Within PBE0-D3(BJ)/SMD//B3LYP-D4, the aqueous cleavage of the B-O bond of B(OH)2-OSi(OH)3 (a cluster model of borosilicate glass) by HF2⁻ (2 further explicit waters, etchant at 1 mol/L, associative path) (remark: this method missed its lab check) is found to have a Gibbs energy of the reactant complex relative to the separated reactants (25 °C) of -2.1 kJ/mol, a Gibbs energy of the first transition state relative to the separated reactants (B-F forms, 25 °C) of 44.3 kJ/mol, a Gibbs energy of the intermediate relative to the separated reactants (adduct, 25 °C) of 2.8 kJ/mol, a Gibbs energy of the second transition state relative to the separated reactants (B-O breaks and H transfer, 25 °C) of 38.0 kJ/mol and a Gibbs energy of the product complex relative to the separated reactants (25 °C) of -15.5 kJ/mol. Within r²SCAN-D4/SMD//B3LYP-D4, the aqueous cleavage of the Si-O bond of Si(OH)3-OB(OH)3⁻ (a cluster model of borosilicate glass) by HF with H3PO4 (3 additional explicit water molecules, 1 M preassociated etchant, associative pathway) (remark: this method missed its lab check) is found to have a Gibbs energy of the reactant complex relative to the separated reactants (25 °C) of -40.7 kJ/mol, a Gibbs energy of the first transition state relative to the separated reactants (Si-F forms, 25 °C) of 15.6 kJ/mol, a Gibbs energy of the first intermediate relative to the separated reactants (adduct, 25 °C) of -2.5 kJ/mol, a Gibbs energy of the second intermediate relative to the separated reactants (adduct, 25 °C) of -15.2 kJ/mol, a Gibbs energy of the third transition state relative to the separated reactants (Si-O breaks, 25 °C) of -8.1 kJ/mol and a Gibbs energy of the product complex relative to the separated reactants (25 °C) of -38.2 kJ/mol. the aqueous reaction SiF3-CH3 + H2O (Si–C cleavage, low-k organosilicate cluster model) (associative mechanism, in pure water, 6 extra water molecules treated explicitly) was studied in ωB97M-V/SMD//B3LYP-D4 (remark: this method missed its lab check), where its Gibbs energy of the reactant complex relative to the separated reactants (25 °C) equals 25.5 kJ/mol, its Gibbs energy of the first transition state relative to the separated reactants (Si-O forms, 25 °C) equals 35.5 kJ/mol, its Gibbs energy of the first intermediate relative to the separated reactants (adduct, 25 °C) equals 33.6 kJ/mol, its Gibbs energy of the second intermediate relative to the separated reactants (adduct, 25 °C) equals 23.9 kJ/mol, its Gibbs energy of the third transition state relative to the separated reactants (Si-C breaks and H transfer, 25 °C) equals 145.3 kJ/mol and its Gibbs energy of the product complex relative to the separated reactants (25 °C) equals -68.6 kJ/mol. Within ωB97M-V/SMD//B3LYP-D4, the wet-etch step in which HF2⁻, with NH4⁺ present, breaks the Si-Si bond of SiF2-Si on an edge of a ten-atom silicon cluster terminated by H (cluster model of the (100) Si face), in aqueous solution (3 additional explicit water molecules, 1 M preassociated etchant, associative pathway) (remark: this method missed its lab check) is found to have a Gibbs energy of the reactant complex relative to the separated reactants (25 °C) of 23.1 kJ/mol, a Gibbs energy of the first transition state relative to the separated reactants (Si-F forms, 25 °C) of 24.4 kJ/mol, a Gibbs energy of the first intermediate relative to the separated reactants (adduct, 25 °C) of 3.8 kJ/mol, a Gibbs energy of the second intermediate relative to the separated reactants (with the bond broken and a new group on the center, 25 °C) of 33.6 kJ/mol, a Gibbs energy of the third transition state relative to the separated reactants (Si-O forms and H transfer, 25 °C) of 47.6 kJ/mol and a Gibbs energy of the product complex relative to the separated reactants (25 °C) of -121.8 kJ/mol. Within PBE0-D3(BJ)/SMD//B3LYP-D4, HF2⁻ attack in aqueous solution that breaks the Si–Si bond of SiH-Si below the dimer of a nine-atom Si(100) cluster passivated with hydrogen (with 3 extra explicit water molecules and 1 M etchant, via an associative route) (remark: this method missed its lab check) is found to have a Gibbs energy of the reactant complex relative to the separated reactants (25 °C) of 29.9 kJ/mol, a Gibbs energy of the first transition state relative to the separated reactants (Si-F forms and 2 H transfers, 25 °C) of 74.2 kJ/mol, a Gibbs energy of the intermediate relative to the separated reactants (adduct, 25 °C) of 66.9 kJ/mol, a Gibbs energy of the second transition state relative to the separated reactants (Si-Si breaks and H transfer, 25 °C) of 113.0 kJ/mol and a Gibbs energy of the product complex relative to the separated reactants (25 °C) of -15.9 kJ/mol. Within ωB97M-V/SMD//B3LYP-D4, NH3-promoted Si–N hydrolysis of the silicon nitride model cluster SiH(OH)2-NHSiH3 in water (with 3 extra explicit water molecules and 1 M etchant, via an associative route) (remark: this method missed its lab check) is found to have a Gibbs energy of the reactant complex relative to the separated reactants (25 °C) of 21.6 kJ/mol, a Gibbs energy of the first transition state relative to the separated reactants (Si-O forms and H transfer, 25 °C) of 53.7 kJ/mol, a Gibbs energy of the first intermediate relative to the separated reactants (adduct, 25 °C) of 45.1 kJ/mol, a Gibbs energy of the second transition state relative to the separated reactants (H transfer, 25 °C) of 57.9 kJ/mol, a Gibbs energy of the second intermediate relative to the separated reactants (adduct, 25 °C) of 24.6 kJ/mol and a Gibbs energy of the product complex relative to the separated reactants (25 °C) of -10.6 kJ/mol. the aqueous cleavage of the Ge-Ge bond of GeH(GeH3)(OH)-GeH3 (a cluster model of germanium) by acid hydrolysis with H3O⁺ (reactants plus 3 explicit H2O, etchant conc. 1 M, direct non-adduct route) was studied in ωB97M-V/SMD//B3LYP-D4 (remark: this method missed its lab check; probably too high, as the hydronium must stay beside the bond), where its Gibbs energy of the reactant complex relative to the separated reactants (25 °C) equals 17.7 kJ/mol, its Gibbs energy of the transition state relative to the separated reactants (Ge-O forms, Ge-Ge breaks and H transfer, 25 °C) equals 168.7 kJ/mol and its Gibbs energy of the product complex relative to the separated reactants (25 °C) equals 21.8 kJ/mol. Within ωB97M-V/SMD//B3LYP-D4, the Si–N bond-breaking reaction between OH⁻ and a cluster mimicking silicon nitride (Si(OH)3-NHSiF3) under aqueous conditions (with 3 extra explicit water molecules and 1 M etchant, via an associative route) (remark: this method missed its lab check) is found to have a Gibbs energy of the reactant complex relative to the separated reactants (25 °C) of -22.5 kJ/mol, a Gibbs energy of the first transition state relative to the separated reactants (Si-O forms and H transfer, 25 °C) of 36.2 kJ/mol and a Gibbs energy of the intermediate relative to the separated reactants (adduct, 25 °C) of 0.8 kJ/mol. the aqueous cleavage of the Ge-O bond of Ge(OH)3-OSiH3 (a cluster model of SiGe's oxide) by acid hydrolysis with H3O⁺ (1 further explicit water, etchant at 1 mol/L, associative path) was studied in LC-ωPBE-D3(BJ)/SMD//B3LYP-D4 (remark: this method missed its lab check; with so few waters the separated reactants lie too high, so the etchant seems too reactive), where its Gibbs energy of the reactant complex relative to the separated reactants (25 °C) equals 24.5 kJ/mol, its Gibbs energy of the first intermediate relative to the separated reactants (adduct, 25 °C) equals 64.9 kJ/mol, its Gibbs energy of the second intermediate relative to the separated reactants (adduct, 25 °C) equals 46.9 kJ/mol, its Gibbs energy of the third transition state relative to the separated reactants (Ge-O breaks and H transfer, 25 °C) equals 53.6 kJ/mol and its Gibbs energy of the product complex relative to the separated reactants (25 °C) equals 41.8 kJ/mol. Within r²SCAN-D4/SMD//B3LYP-D4, H3PO4-assisted hydrolysis of the Si–O bond in the SiO2 cluster model Si(OH)2F-OSiH3 in aqueous solution (with 3 extra explicit water molecules and 1 M etchant, via an associative route) (remark: this method missed its lab check) is found to have a Gibbs energy of the reactant complex relative to the separated reactants (25 °C) of 5.8 kJ/mol. Within ωB97M-V/C-PCM//B3LYP-D4, the aqueous cleavage of the Ti-N bond of Ti(OH)3-NHTi(OH)3 (a cluster model of the oxidised surface of a nitride of Ti) by HF2⁻ with NH4⁺ (3 further explicit waters, etchant at 1 mol/L, its parts already together, a path on which the metal first binds the new group) (remark: this method missed its lab check; includes the metal's uptake of water; the metal may hold too few waters; forms with a further bridge, which can be much lower, were left out) is found to have a Gibbs energy of the reactant complex relative to the separated reactants (25 °C) of -32.9 kJ/mol, a Gibbs energy of the first transition state relative to the separated reactants (Ti-F forms, 25 °C) of -29.3 kJ/mol, a Gibbs energy of the first intermediate relative to the separated reactants (with the bond whole and a new group other than water on the metal, 25 °C) of -78.6 kJ/mol, a Gibbs energy of the second transition state relative to the separated reactants (Ti-F forms, 25 °C) of -54.4 kJ/mol, a Gibbs energy of the second intermediate relative to the separated reactants (with the bond whole and a new group other than water on the metal, 25 °C) of -101.4 kJ/mol and a Gibbs energy of the product complex relative to the separated reactants (25 °C) of -164.6 kJ/mol.